{"formula": "a Wulff-shaped particle of rock salt (Fm-3m) ZnO", "case": "with water at a chemical potential of -1.5 eV from a free molecule's energy at 0 K, from bulk and surface energies alone", "xc": "r2SCAN on r2SCAN+rVV10 geometries", "remark": "the same calculation in r2SCAN+rVV10 missed its lab check; rough under about 2 nm", "equivalent sphere diameter below which it is more stable than the wurtzite (P63mc) phase (at that phase's density) [nm]": 1.8}
{"formula": "Wulff-shaped particle of rock salt (Fm-3m) AlN", "case": "Δμ_H2O = -1.5 eV relative to a free H2O molecule at 0 K, bulk and surface energies only", "xc": "PBEsol on r2SCAN+rVV10 geometries", "remark": "the same calculation in r2SCAN+rVV10 missed its lab check", "equivalent sphere diameter below which it is more stable than the wurtzite (P63mc) phase (at that phase's density) [nm]": 2.3}